Calculated properties

With PBEsol, we obtain for Al6/Ag(111) (without surface reaction) (remark: the same calculation in r2SCAN+rVV10 missed its lab check) an energy of the heaped or upright form less the flat-lying form of 0.60 eV.